Computed values

Q: What does PET-OMat-S (machine-learned potential) give for Ta₃Co₃Cu₄ in P3m1, No. 156?
A: The softest optical mode frequency at q = 0 (negative if unstable) is 27.97 1/cm.